Computed values

Task: estimate the r2SCAN+rVV10 result for BiCl4Tl (No. 15).
Answer: average volume per atom 32.5 Å3/atom

Q: What does r2SCAN meta-GGA give for LaLuNi2Si4 (No. 38)?
A: The average volume per atom is 16.7 Å3/atom.

Q: What does r2SCAN meta-GGA give for F6NpRb3 (No. 14)?
A: The average volume per atom is 22.1 Å3/atom.

Task: estimate the r2SCAN+rVV10 result for Po2RbY (No. 166).
Answer: average volume per atom 39.2 Å3/atom

Q: What does r2SCAN meta-GGA give for B2HfNa2O6 (No. 148)?
A: The average volume per atom is 11.1 Å3/atom.

Task: estimate the r2SCAN meta-GGA result for MnPd5In2 (Fmmm).
Answer: average volume per atom 16.1 Å3/atom

Q: What does r2SCAN+rVV10 give for Rb4Se8UY3 (No. 166)?
A: The average volume per atom is 30.6 Å3/atom.

Q: What does r2SCAN meta-GGA give for Ca4GeZn3 (No. 166)?
A: The average volume per atom is 24.1 Å3/atom.

Task: estimate the r2SCAN+U result for MgNi4O12Tl4 (No. 1).
Answer: average volume per atom 11.8 Å3/atom

Q: What does r2SCAN meta-GGA give for Ge4Pd3RhY2 (No. 115)?
A: The average volume per atom is 18.0 Å3/atom.

Task: estimate the r2SCAN meta-GGA result for ClO4Y3 (No. 63).
Answer: average volume per atom 17.0 Å3/atom

Task: estimate the r2SCAN meta-GGA result for FeMo4Ta5 (No. 123).
Answer: average volume per atom 16.2 Å3/atom